Compound  Case  Method  Strain at the best simple match to MgO(111) [%]  Smallest cell that fits MgO(111) within 2% [Å²]
post-perovskite IrNaO$_3$  substrate: MgO(111)  r2SCAN meta-GGA  12  153